Computed values

The 11 O atoms (those within 4 Å of the defect) at an O vacancy (charge +2; the missing O was bonded to 1 In, 1 Ga and 2 Zn; nearest metals Zn at 2.1 Å, Zn at 2.1 Å, In at 2.4 Å, Ga at 2.6 Å and In at 3.0 Å) in a-InGaZnO (In:Ga:Zn = 2:1:3) was studied in r²SCAN (remark: not checked against measurements; a learned potential made the glass; without the cell's charged background, about 0.2 eV higher per unit of positive charge), where its site-averaged initial-state O 1s CLBE shift relative to the same sites without the defect equals 0.12 eV.
The 11 O atoms (those within 4 Å of the defect) at an O vacancy (charge +2; the missing O was bonded to 2 In and 1 Ga; nearest metals In at 2.5 Å, Ga at 3.0 Å, In at 3.0 Å, Zn at 3.1 Å and In at 3.3 Å) in a-InGaZnO4 (low density, 5.53 g/cc) was studied in r²SCAN (remark: not checked against measurements; a learned potential made the glass; without the cell's charged background, about 0.2 eV higher per unit of positive charge), where its site-averaged initial-state O 1s CLBE shift relative to the same sites without the defect equals -0.04 eV.
Within r²SCAN, the 98 O atoms in a-InGaZnO (In:Ga:Zn = 3:1:1) (pristine, quenched model 4) (remark: not checked against measurements; a learned potential made the glass) is found to have an average initial-state chemical shift in O 1s binding energy for the 11 atoms coordinated to 3 In and 1 Ga, with respect to the mean over all oxygen atoms of 0.24 eV, an average initial-state chemical shift in O 1s binding energy for the 12 atoms coordinated to 3 In and 1 Zn, with respect to the mean over all oxygen atoms of 0.05 eV, a mean initial-state ΔE_B(O 1s) for the 12 sites with O–In coordination number 4 (zero at the mean of all O sites) of 0.00 eV and an initial-state O 1s core-level shift (CLS) averaged over the 3 sites bonded to 1 In, 1 Ga and 1 Zn and referenced to the mean binding energy of all O sites of -0.15 eV.
Within r²SCAN, the 14 O atoms (those within 4 Å of the defect) at an O vacancy holding one H (charge -1; as H on metal; the missing O was bonded to 2 In and 2 Zn; nearest metals Zn at 1.8 Å, Zn at 1.9 Å, In at 2.1 Å, In at 2.5 Å and Zn at 3.6 Å) in a-InGaZnO (In:Ga:Zn = 4:2:3) (remark: not checked against measurements; a learned potential made the glass; it may ionize in a larger cell; metals trap two of the electrons, and in HSE06 such forms are almost never as stable as charge +1; without the cell's charged background, about 0.2 eV higher per unit of positive charge) is found to have a site-averaged initial-state O 1s CLBE shift relative to the same sites without the defect of 0.13 eV.
Within r²SCAN, the 10 non-hydroxyl O atoms (those within 4 Å of the defect) at interstitial H (charge +1; as a hydroxyl; nearest metals Zn at 2.3 Å, Zn at 2.5 Å, In at 2.5 Å, In at 2.7 Å and In at 2.9 Å) in amorphous In-Ga-Zn oxide (In:Ga:Zn = 5:1:6) (remark: not checked against measurements; a learned potential made the glass; without the cell's charged background, about 0.2 eV higher per unit of positive charge) is found to have a site-averaged initial-state O 1s CLBE shift relative to the same sites without the defect of 0.13 eV.
The model's 2 O atoms bonded to four Mo and one Al in the amorphous Al2O3 in a stack of Mo(110)/amorphous Al2O3/Mo(110) with an excess of 6.2 O atoms nm⁻² was studied in PBEsol on r2SCAN geometries (remark: atoms' shifts narrowly missed their lab check; one small model of the interface; the stack has a lower, rebuilt form; the shift's zero is unsure by a few tenths of an eV), where its mean O 1s binding energy shift in the initial-state approximation, relative to the average binding energy in amorphous Al2O3 at 3–5.5 Å from the metal equals 1.05 eV, its minimum initial-state O 1s core-level shift relative to the mean line in amorphous Al2O3 3 to 5.5 Å from the metal equals 0.81 eV and its maximum initial-state O 1s core-level shift relative to the mean line in amorphous Al2O3 3 to 5.5 Å from the metal equals 1.28 eV.
The 12 O atoms (those within 4 Å of the defect) at an O vacancy (charge +2; the missing O was bonded to 1 In and 3 Zn; nearest metals Zn at 2.4 Å, Zn at 2.4 Å, Zn at 2.4 Å, In at 2.6 Å and Zn at 3.1 Å) in a-InGaZnO (In:Ga:Zn = 1:1:4) was studied in r²SCAN (remark: not checked against measurements; a learned potential made the glass; includes a lasting rearrangement of the glass; without the cell's charged background, about 0.2 eV higher per unit of positive charge), where its site-averaged initial-state O 1s CLBE shift relative to the same sites without the defect equals 0.28 eV.
Within r²SCAN, the 13 non-hydroxyl O atoms (those within 4 Å of the defect) at interstitial H (charge +1; as a hydroxyl; nearest metals In at 2.7 Å, In at 2.7 Å, In at 2.7 Å, Ga at 3.0 Å and In at 3.3 Å) in amorphous InGaO_x (In/Ga = 1/1) (remark: not checked against measurements; a learned potential made the glass; without the cell's charged background, about 0.2 eV higher per unit of positive charge) is found to have a site-averaged initial-state O 1s CLBE shift relative to the same sites without the defect of -0.02 eV.
Within r²SCAN, the 10 O atoms (those within 4 Å of the defect) at interstitial H (charge -1; as H on metal; nearest metals Ga at 1.8 Å, In at 2.0 Å, In at 2.7 Å, In at 3.0 Å and Ga at 3.0 Å) in a-InGaZnO (In:Ga:Zn = 2:2:1) (remark: not checked against measurements; a learned potential made the glass; usually not the lowest form at this charge; without the cell's charged background, about 0.2 eV higher per unit of positive charge) is found to have a site-averaged initial-state O 1s CLBE shift relative to the same sites without the defect of -0.16 eV.
Within r²SCAN, the 12 O atoms (those within 4 Å of the defect) at an O vacancy (charge 0; the missing O was bonded to 3 Ga; nearest metals Ga at 1.5 Å, Ga at 1.7 Å, Ga at 2.7 Å, Zn at 3.1 Å and Zn at 3.2 Å) in amorphous GaZnO_x (Ga/Zn = 1/1) (remark: not checked against measurements; a learned potential made the glass) is found to have a site-averaged initial-state O 1s CLBE shift relative to the same sites without the defect of -0.19 eV.
Within r²SCAN, the 13 O atoms (those within 4 Å of the defect) at interstitial H (charge -1; as H on metal; nearest metals Ga at 1.5 Å, Ga at 1.9 Å, Ga at 2.9 Å, Ga at 3.2 Å and Ga at 3.3 Å) in non-crystalline Ga2O3 (remark: not checked against measurements; a learned potential made the glass; usually not the lowest form at this charge; without the cell's charged background, about 0.2 eV higher per unit of positive charge) is found to have a site-averaged initial-state O 1s CLBE shift relative to the same sites without the defect of -0.15 eV.
Within r²SCAN, the 10 O atoms (those within 4 Å of the defect) at an O vacancy (charge 0; the missing O was bonded to 1 In and 2 Ga; nearest metals In at 1.1 Å, Ga at 1.5 Å, Ga at 3.2 Å, Ga at 3.3 Å and Ga at 3.4 Å) in amorphous In-Ga-Zn oxide (In:Ga:Zn = 1:4:1) (remark: not checked against measurements; a learned potential made the glass; includes a lasting rearrangement of the glass) is found to have a site-averaged initial-state O 1s CLBE shift relative to the same sites without the defect of -0.06 eV.
Within PBEsol on HSE06 geometries, the model's 2 O atoms bonded to three Ga and one Zn in the amorphous InGaZnO4 in a stack of amorphous HfO2 on amorphous InGaZnO4 (remark: atoms' shifts narrowly missed their lab check; one small model of the interface) is found to have a mean initial-state O 1s BE shift vs. the mean line inside the a-InGaZnO4 of 0.27 eV, a lowest initial-state shift ΔE_B of the O 1s level relative to its mean in the interior of the amorphous InGaZnO4 of 0.21 eV and a highest initial-state O 1s CLS from the average line in the interior of the amorphous InGaZnO4 of 0.34 eV.
The model's 22 O atoms bonded to three Ta in the amorphous Ta2O5 in a stack of TiN(001)/a-Ta2O5/TiN(001) stack with 5.2 extra O atoms per nm² was studied in PBEsol on r2SCAN geometries (remark: atoms' shifts narrowly missed their lab check; one small model of the interface; the shift's zero is unsure by a few tenths of an eV), where its mean O 1s binding energy shift in the initial-state approximation, relative to the average binding energy in amorphous Ta2O5 at 3–5.5 Å from the metal equals 0.07 eV, its minimum initial-state O 1s core-level shift relative to the mean line in amorphous Ta2O5 3 to 5.5 Å from the metal equals -0.31 eV and its maximum initial-state O 1s core-level shift relative to the mean line in amorphous Ta2O5 3 to 5.5 Å from the metal equals 0.34 eV.
Within r²SCAN, the 14 O atoms (those within 4 Å of the defect) at an O vacancy holding one H (charge +1; as H on metal; the missing O was bonded to 3 In and 1 Zn; nearest metals In at 2.1 Å, In at 2.2 Å, Zn at 2.4 Å, In at 2.8 Å and In at 3.4 Å) in a-InGaZnO (In:Ga:Zn = 10:1:1) (remark: not checked against measurements; a learned potential made the glass; without the cell's charged background, about 0.2 eV higher per unit of positive charge) is found to have a site-averaged initial-state O 1s CLBE shift relative to the same sites without the defect of 0.08 eV.
The model's 53 O atoms bonded to three Hf in the monoclinic HfO2(001) in a stack of monoclinic HfO2(001) between TaN(001) electrodes was studied in PBEsol on r2SCAN geometries (remark: atoms' shifts narrowly missed their lab check; one small model of the interface; the stack has a lower, rebuilt form; the shift's zero is unsure by a few tenths of an eV), where its average initial-state O 1s core-level shift relative to the mean binding energy 3–5.5 Å from the metal in monoclinic HfO2(001) equals -0.15 eV, its minimum O 1s initial-state CLS relative to the average binding energy 3 to 5.5 Å from the metal in m-HfO2(001) equals -0.48 eV and its maximum initial-state O 1s core-level shift relative to the mean line in monoclinic HfO2(001) at 3 to 5.5 Å from the metal equals 0.29 eV.
Within r²SCAN, the 11 O atoms (those within 4 Å of the defect) at interstitial H (charge -1; as H on metal; nearest metals Zn at 1.7 Å, In at 1.9 Å, Zn at 2.8 Å, Zn at 2.9 Å and Zn at 3.2 Å) in a-InGaZnO (In:Ga:Zn = 1:3:6) (remark: not checked against measurements; a learned potential made the glass; usually not the lowest form at this charge; without the cell's charged background, about 0.2 eV higher per unit of positive charge) is found to have a site-averaged initial-state O 1s CLBE shift relative to the same sites without the defect of -0.22 eV.
Within PBEsol on HSE06 geometries, the model's 7 O atoms bonded to one Ga, one In and one Zn in the amorphous InGaZnO4 in a stack of amorphous SiO2 on amorphous InGaZnO4 (remark: atoms' shifts narrowly missed their lab check; one small model of the interface) is found to have a mean initial-state O 1s BE shift vs. the mean line inside the a-InGaZnO4 of -0.17 eV, a lowest initial-state shift ΔE_B of the O 1s level relative to its mean in the interior of the amorphous InGaZnO4 of -0.39 eV and a highest initial-state O 1s CLS from the average line in the interior of the amorphous InGaZnO4 of 0.06 eV.
Within r²SCAN, the 14 O atoms (those within 4 Å of the defect) at an O vacancy holding one H (charge +1; as H on metal; the missing O was bonded to 3 Ga; nearest metals Ga at 1.7 Å, Ga at 1.8 Å, Ga at 2.2 Å, Ga at 3.5 Å and Ga at 3.5 Å) in amorphous GaZnO_x (Ga/Zn = 5/1) (remark: not checked against measurements; a learned potential made the glass; without the cell's charged background, about 0.2 eV higher per unit of positive charge) is found to have a site-averaged initial-state O 1s CLBE shift relative to the same sites without the defect of 0.15 eV.
The 11 non-hydroxyl O atoms (those within 4 Å of the defect) at interstitial H (charge -1; as a hydroxyl; nearest metals In at 2.7 Å, In at 2.8 Å, In at 2.9 Å, In at 3.0 Å and In at 3.1 Å) in non-crystalline In2O3 was studied in r²SCAN (remark: not checked against measurements; a learned potential made the glass; it may ionize in a larger cell; metals trap two of the electrons, and in HSE06 such forms are almost never as stable as charge +1; without the cell's charged background, about 0.2 eV higher per unit of positive charge), where its site-averaged initial-state O 1s CLBE shift relative to the same sites without the defect equals -0.03 eV.
The model's 6 O atoms bonded to three Zr and one Hf in the amorphous Hf0.5Zr0.5O2 in a stack of a-Hf0.5Zr0.5O2-coated a-SiO2 was studied in PBEsol on HSE06 geometries (remark: atoms' shifts narrowly missed their lab check; one small model of the interface), where its mean initial-state O 1s BE shift vs. the mean line inside the a-Hf0.5Zr0.5O2 equals 0.13 eV, its lowest initial-state shift ΔE_B of the O 1s level relative to its mean in the interior of the amorphous Hf0.5Zr0.5O2 equals -0.18 eV and its highest initial-state O 1s CLS from the average line in the interior of the amorphous Hf0.5Zr0.5O2 equals 0.33 eV.
The 11 non-hydroxyl O atoms (those within 4 Å of the defect) at interstitial H (charge +1; as a hydroxyl; nearest metals Zn at 2.5 Å, In at 2.6 Å, In at 2.6 Å, Zn at 2.6 Å and Zn at 2.9 Å) in amorphous InZnO_x (In/Zn = 1/1) was studied in r²SCAN (remark: not checked against measurements; a learned potential made the glass; includes a lasting rearrangement of the glass; without the cell's charged background, about 0.2 eV higher per unit of positive charge), where its site-averaged initial-state O 1s CLBE shift relative to the same sites without the defect equals -0.01 eV.
Within r²SCAN, the 9 non-hydroxyl O atoms (those within 4 Å of the defect) at interstitial H (charge -1; as a hydroxyl; nearest metals Ga at 2.4 Å, In at 2.7 Å, In at 2.8 Å, In at 2.8 Å and In at 3.2 Å) in amorphous InGaO_x (In/Ga = 2/1) (remark: not checked against measurements; a learned potential made the glass; it may ionize in a larger cell; metals trap two of the electrons, and in HSE06 such forms are almost never as stable as charge +1; without the cell's charged background, about 0.2 eV higher per unit of positive charge) is found to have a site-averaged initial-state O 1s CLBE shift relative to the same sites without the defect of 0.08 eV.
The model's 4 O atoms bonded to two Al and two Hf in the orthorhombic HfO2 in a stack of orthorhombic HfO2(100) film on an amorphous Al2O3 substrate was studied in PBEsol on HSE06 geometries (remark: atoms' shifts narrowly missed their lab check; one small model of the interface), where its mean initial-state O 1s binding-energy shift (relative to the mean line inside the orthorhombic HfO2) equals -0.04 eV, its lowest initial-state O 1s binding-energy shift (relative to the mean line inside the orthorhombic HfO2) equals -0.16 eV and its highest initial-state O 1s binding-energy shift (relative to the mean line inside the orthorhombic HfO2) equals 0.10 eV.
Within r²SCAN, the 99 O atoms in a-InGaZnO (In:Ga:Zn = 1:2:1) (pristine, quenched model 4) (remark: not checked against measurements; a learned potential made the glass) is found to have an average initial-state chemical shift in O 1s binding energy for the 18 atoms coordinated to 2 Ga and 1 Zn, with respect to the mean over all oxygen atoms of -0.01 eV, a mean initial-state ΔE_B(O 1s) for the 8 sites with O–Ga coordination number 3 (zero at the mean of all O sites) of 0.41 eV, an average initial-state chemical shift in O 1s binding energy for the 4 atoms coordinated to 1 Ga and 2 Zn, with respect to the mean over all oxygen atoms of -0.37 eV, an average initial-state chemical shift in O 1s binding energy for the 6 atoms coordinated to 2 In and 1 Ga, with respect to the mean over all oxygen atoms of -0.18 eV, an initial-state O 1s core-level shift (CLS) averaged over the 8 sites bonded to 2 In, 1 Ga and 1 Zn and referenced to the mean binding energy of all O sites of 0.11 eV and an average initial-state chemical shift in O 1s binding energy for the 3 atoms coordinated to 2 In and 1 Zn, with respect to the mean over all oxygen atoms of -0.34 eV.
Within PBEsol on r2SCAN geometries, the model's 22 O atoms bonded to two Hf and one Zr in the orthorhombic Hf0.5Zr0.5O2 in a stack of orthorhombic Hf0.5Zr0.5O2 capacitor with W(001) electrodes (remark: atoms' shifts narrowly missed their lab check; one small model of the interface; the shift's zero is unsure by a few tenths of an eV) is found to have a mean initial-state O 1s binding-energy shift (relative to the mean line 3 to 5.5 Å from the metal in the orthorhombic Hf0.5Zr0.5O2) of -0.32 eV, a lowest initial-state O 1s binding-energy shift (relative to the mean line 3 to 5.5 Å from the metal in the orthorhombic Hf0.5Zr0.5O2) of -0.54 eV and a highest initial-state O 1s binding-energy shift (relative to the mean line 3 to 5.5 Å from the metal in the orthorhombic Hf0.5Zr0.5O2) of -0.05 eV.
Within r²SCAN, the 14 O atoms (those within 4 Å of the defect) at an O vacancy holding one H (charge +1; as H on metal; the missing O was bonded to 3 In and 1 Zn; nearest metals In at 2.0 Å, In at 2.4 Å, In at 2.5 Å, Zn at 2.9 Å and In at 3.4 Å) in amorphous In-Ga-Zn oxide (In:Ga:Zn = 5:1:3) (remark: not checked against measurements; a learned potential made the glass; the structure isn't a minimum in HSE06; without the cell's charged background, about 0.2 eV higher per unit of positive charge) is found to have a site-averaged initial-state O 1s CLBE shift relative to the same sites without the defect of 0.03 eV.
The 12 O atoms (those within 4 Å of the defect) at an O vacancy (charge +2; the missing O was bonded to 1 In and 3 Zn; nearest metals In at 2.1 Å, Zn at 2.3 Å, Zn at 2.7 Å, Zn at 3.1 Å and Zn at 3.2 Å) in amorphous InZnO_x (In/Zn = 1/3) was studied in r²SCAN (remark: not checked against measurements; a learned potential made the glass; without the cell's charged background, about 0.2 eV higher per unit of positive charge), where its site-averaged initial-state O 1s CLBE shift relative to the same sites without the defect equals 0.24 eV.
The model's 5 O atoms bonded to two Hf and one H in the amorphous HfO2 in a stack of amorphous HfO2/monolayer MoS2 stack was studied in PBEsol on HSE06+D3(BJ) geometries (remark: atoms' shifts narrowly missed their lab check; one small model of the interface), where its mean initial-state O 1s BE shift vs. the mean line inside the a-HfO2 equals 0.61 eV, its lowest initial-state shift ΔE_B of the O 1s level relative to its mean in the interior of the amorphous HfO2 equals 0.39 eV and its highest initial-state O 1s CLS from the average line in the interior of the amorphous HfO2 equals 0.79 eV.
Within r²SCAN, the 99 O atoms in a-InGaZnO (In:Ga:Zn = 2:1:1) (pristine, quenched model 6) (remark: not checked against measurements; a learned potential made the glass) is found to have an initial-state O 1s core-level shift (CLS) averaged over the 4 sites bonded to 1 In, 1 Ga and 2 Zn and referenced to the mean binding energy of all O sites of 0.08 eV and an average initial-state chemical shift in O 1s binding energy for the 4 atoms coordinated to 1 In and 3 Zn, with respect to the mean over all oxygen atoms of 0.03 eV.
The model's 3 O atoms bonded to one Hf and one Si in the amorphous HfO2 in a stack of HfO2/SiO2 on Si(001) (model 2) was studied in PBEsol on HSE06 geometries (remark: atoms' shifts narrowly missed their lab check; one small model of the interface; includes this model's interface dipole), where its average initial-state O 1s XPS shift from the mean binding energy inside the amorphous SiO2 on the top side of the channel equals -0.96 eV, its lowest initial-state O 1s XPS shift from the average binding energy inside the amorphous SiO2 on the top side of the channel equals -1.29 eV and its highest O 1s binding-energy shift in the initial-state approximation, referenced to the average inside the amorphous SiO2 on top of the channel equals -0.71 eV.
Within r²SCAN, the 12 non-hydroxyl O atoms (those within 4 Å of the defect) at interstitial H (charge +1; as a hydroxyl; nearest metals In at 2.6 Å, Zn at 2.6 Å, In at 2.7 Å, In at 2.8 Å and Ga at 3.2 Å) in amorphous In-Ga-Zn oxide (In:Ga:Zn = 4:1:1) (remark: not checked against measurements; a learned potential made the glass; without the cell's charged background, about 0.2 eV higher per unit of positive charge) is found to have a site-averaged initial-state O 1s CLBE shift relative to the same sites without the defect of 0.08 eV.